Q: What does r2SCAN give for HfW2N3 in I4/mmm (remark: doubtful)?
A: The ΔEf is -0.49 eV per atom.

Task: estimate the WC result for Ga3PAs2 in Pmn2_1.
Answer: ΔEf -0.34 eV per atom